First-principles data

Q: What does r2SCAN+rVV10 give for a free-standing (011) film of 8 cation layers cut from polar orthorhombic (Pca21) Hf0.5Zr0.5O2 (polar axis c, Hf and Zr in alternate planes, 1×2 cell, with 1 × (OH⁻ added on the positive face and H⁺ added on the negative face) per 75 Å² cell) (remark: not checked against measurements)?
A: The cation layer 7 effective coordination number (layers numbered from the +P face) is 6.1 and the cation layer 8 effective coordination number (layers numbered from the +P face) is 5.2.

Q: What does r2SCAN+rVV10 give for a polar o-phase (Pca21) ZrO2 (011) film with 8 layers of metal ions and vacuum on both sides (in-plane lattice biaxially strained by +3%, c is the polar axis, negative face decorated with H⁺ and positive face with OH⁻, each at 1 per 40 Å²) (remark: not checked against measurements)?
A: The cation layer 7 effective coordination number (layers numbered from the +P face) is 6.5 and the cation layer 8 effective coordination number (layers numbered from the +P face) is 5.1.